{"compound": "CaTi2O4", "space_group": "Cmcm", "system": "P substituting for Ti, 8.33% P", "method": "r²SCAN+rVV10", "density of states within about 0.4 eV of the Fermi level [states/eV per atom]": 0.428}
{"compound": "B2 WMo", "space_group": "Pm-3m", "system": "Nb substituting for W, 1 in 16", "method": "HSE", "density of states within about 0.4 eV of the Fermi level [states/eV per atom]": 0.367}
{"compound": "AgCu4", "space_group": "I4/mmm, no. 139", "system": "Ni_Cu center (next to 12 Cu), site fraction 1/20", "method": "r²SCAN+rVV10", "density of states within about 0.4 eV of the Fermi level [states/eV per atom]": 0.304}
{"compound": "MgSc2Zn", "space_group": "P4/mmm", "system": "neutral Zn-on-Sc antisite, 32-atom cell", "method": "optPBE-vdW", "density of states within about 0.4 eV of the Fermi level [states/eV per atom]": 0.961}
{"compound": "Au3Cu2Zn3", "space_group": "P-62m, no. 189", "system": "Pd_Au center, site fraction 1/9", "method": "HSE", "density of states within about 0.4 eV of the Fermi level [states/eV per atom]": 0.260}
{"compound": "Nb3Mo3Al2C4", "space_group": "P3m1, no. 156", "system": "Vac_Nb⁰ center (site 1 of 3), cell size N_atoms = 48", "method": "r²SCAN", "remark": "doubtful: the cells may differ in a second way, such as a distortion that only some of them made, so their differences needn't come from the stated change", "density of states within about 0.4 eV of the Fermi level [states/eV per atom]": 0.447}
{"compound": "TiIrPt2", "space_group": "P4/mmm, no. 123", "system": "Ag_Pt center, site fraction 1/16", "method": "r²SCAN", "density of states within about 0.4 eV of the Fermi level [states/eV per atom]": 0.473}
{"compound": "YNi2In", "space_group": "P63/mmc, no. 194", "method": "N12", "density of states within about 0.4 eV of the Fermi level [states/eV per atom]": 0.675}